With DFT (LDA), we obtain for Fe-doped, O-deficient tetragonal Hf0.5Zr0.5O2 (P42/nmc) with Fe on 6.25% of cation sites and compensating vacancies on 1.56% of O sites (stress-free, Hf15Zr15Fe2O63 SQS supercell, one configuration) (remark: the same calculation in r2SCAN+rVV10 missed its lab check) an energy relative to the polar orthorhombic Pca2_1 phase of 14.0 meV per formula unit.
Calculations on monoclinic ZrO2 (P21/c) alloyed with Ge at 3.12% of the metal sites (stress-free, Zr31GeO64 SQS supercell, one configuration) with DFT (LDA) (remark: not checked against measurements) yield an energy relative to the polar orthorhombic Pca2_1 phase of -37.1 meV per formula unit.
With DFT (r2SCAN), we obtain for monoclinic (P21/c) ZrO2 with V on 12.5% of the cation sites and compensating vacancies on 3.12% of the cation sites (stress-free, one quasi-random Zr27V4O64 cell) (remark: not checked against measurements) an energy relative to the polar orthorhombic Pca2_1 phase of -50.7 meV per formula unit.
With DFT (r2SCAN), we obtain for monoclinic (P21/c) HfO2 with N on 9.38% of the anion sites and compensating vacancies on 4.69% of the O sites (stress-free, Hf32O55N6 cell) (remark: not checked against measurements) an energy relative to the polar orthorhombic Pca2_1 phase of -55.0 meV per formula unit.
With r2SCAN+rVV10, we obtain for Pb-doped Pbcn HfO2 (9.38 cat.% Pb) with compensating O vacancies on 4.69% of O sites (stress-free, Hf29Pb3O61 SQS supercell, one configuration) (remark: not checked against measurements) an energy relative to the polar orthorhombic Pca2_1 phase of 72.9 meV per formula unit.
With HSE06 on r2SCAN+rVV10 geometries, we obtain for antipolar orthorhombic (Pbca) ZrO2 with Sc on 3.12% of the cation sites and Nb on 3.12% of the cation sites (stress-free, one quasi-random Zr30ScNbO64 cell) (remark: not checked against measurements) an energy relative to the polar orthorhombic Pca2_1 phase of -6.8 meV per formula unit.
Calculations on antipolar orthorhombic Pbca HfO2 with a magnesium cation fraction of 6.25% and a compensating oxygen-vacancy concentration of 3.12% of O sites (stress-free, Hf30Mg2O62 SQS supercell, one configuration) with r2SCAN+rVV10 (remark: not checked against measurements) yield an energy relative to the polar orthorhombic Pca2_1 phase of -13.3 meV per formula unit.
With r2SCAN+rVV10, we obtain for monoclinic ZrO2 (P21/c) alloyed with Ge at 9.38% of the metal sites (stress-free, Zr29Ge3O64 SQS supercell, one configuration) (remark: not checked against measurements; the polar phase is strongly distorted) an energy relative to the polar orthorhombic Pca2_1 phase of -24.2 meV per formula unit.
Calculations on t-phase (P42/nmc) Hf0.25Zr0.75O2 with an uncompensated O-vacancy concentration of 4.69% of O sites (stress-free, Zr24Hf8O61 SQS supercell, one configuration) with DFT-PBEsol (remark: the same calculation in r2SCAN+rVV10 missed its lab check) yield an energy relative to the polar orthorhombic Pca2_1 phase of 29.2 meV per formula unit.
With HSE06 on r2SCAN+rVV10 geometries, we obtain for tetragonal (P42/nmc) HfO2 with Lu on 6.25% of the cation sites and Ta on 6.25% of the cation sites (stress-free, one quasi-random Hf28Lu2Ta2O64 cell) (remark: the same calculation in r2SCAN+rVV10 missed its lab check; the tetragonal cell is distorted, and is tetragonal only on average) an energy relative to the polar orthorhombic Pca2_1 phase of 58.1 meV per formula unit.
With HSE06 on r2SCAN+rVV10 geometries, we obtain for orthorhombic HfO2 (Pbcn, nonpolar) doped with 3.12 cation% Al and 1.56 anion% F (stress-free, Hf31AlO63F SQS supercell, one configuration) (remark: not checked against measurements) an energy relative to the polar orthorhombic Pca2_1 phase of -13.3 meV per formula unit.
With DFT-PBEsol, we obtain for monoclinic (P21/c) HfO2 with Y on 12.5% of cation sites and F on 6.25% of anion sites (stress-free, Hf28Y4O60F4 SQS supercell, one configuration) (remark: not checked against measurements) an energy relative to the polar orthorhombic Pca2_1 phase of -52.8 meV per formula unit.
With DFT (r2SCAN), we obtain for antipolar orthorhombic Pbca ZrO2 with a strontium cation fraction of 6.25% and a compensating oxygen-vacancy concentration of 3.12% of O sites (stress-free, Zr30Sr2O62 SQS supercell, one configuration) (remark: not checked against measurements) an energy relative to the polar orthorhombic Pca2_1 phase of -19.9 meV per formula unit.
Calculations on antipolar orthorhombic (Pbca) ZrO2 (stress-free) with r2SCAN+rVV10 (remark: not checked against measurements) yield an energy relative to the polar orthorhombic Pca2_1 phase of -13.8 meV per formula unit.
Calculations on monoclinic (P21/c) ZrO2 with Al on 6.25% and Ce on 3.12% of cation sites and compensating vacancies on 1.56% of O sites (stress-free, Zr29Al2CeO63 SQS supercell, one configuration) with r2SCAN+rVV10 (remark: not checked against measurements) yield an energy relative to the polar orthorhombic Pca2_1 phase of -24.2 meV per formula unit.
Calculations on tetragonal (P42/nmc) Hf0.5Zr0.5O2 with uncompensated vacancies on 1.56% of the O sites (stress-free, one quasi-random Hf16Zr16O63 cell) with DFT-PBEsol (remark: the same calculation in r2SCAN+rVV10 missed its lab check) yield an energy relative to the polar orthorhombic Pca2_1 phase of 48.8 meV per formula unit.